* sodium trititanate (space group P2$_{1}$/m, no. 11): hybrid DFT (HSE06) theoretical smallest direct gap 4.84 eV [experiment: optical gap 3.7 eV (pristine, undoped, UV-vis diffuse reflectance)]
* Zr$_{5}$Bi$_{3}$Sb (space group P6$_{3}$/mcm, no. 193): DFT (PBEsol) full-QHA α$_{V}$/3 at 300 K (PBEsol) 12.4 ppm/°C, fraction of the positive thermal expansion canceled by negative-Grüneisen modes at 300 K (PBEsol) 0.0 %
* InPS$_{4}$ (space group I$\bar{4}$, no. 82): r2SCAN, averaged at 300 K direction-averaged hole mass 1.06 m_0
* Pd$_{5}$CdTe$_{2}$ (space group I4/mmm, no. 139), treated as non-magnetic: DFT (r2SCAN) V/N 20.6 Å³/atom